r2SCAN+rVV10 gives the orthorhombic Ag3PS4(010)/rhombohedral CaCN2(11-20) interface a work of separation W_sep of 0.48 J/m², a shortest distance across the interface of 2.22 angstrom and an interfacial dipole shift of 1.91 eV. HSE06 gives cubic InAs(110) on tetragonal AgAlTe2(110), fit 2 (remark: this method missed its lab check) a valence-band offset (InAs minus AgAlTe2) of 0.22 eV and a conduction-band offset (InAs minus AgAlTe2) of -1.46 eV. r2SCAN+rVV10 gives the trigonal Mg3Sb2(0001)/orthorhombic SiS2(010) interface a work of separation W_sep of 0.26 J/m², a shortest distance across the interface of 2.69 angstrom and an interfacial dipole shift of 0.71 eV. r2SCAN predicts that the Cr3Pt/amorphous SiO2 interface (remark: a learned potential made the glass) has an effective gate work function φm,eff of 4.303 eV, a work function of the metal surface exposed by separating the interface of 4.390 eV and a work of adhesion Wad for rigid separation of 1.066 J/m².